* ZnF2 on Rh(111): rev-vdW-DF2 (remark: some starts fell apart, so it may be short-lived) nearest-neighbour Zn_ads–Rh_surf distance 2.60 angstrom, nearest-neighbour F_ads–Rh_surf distance 2.08 angstrom, longest Zn–F bond in the adsorbed species 2.03 angstrom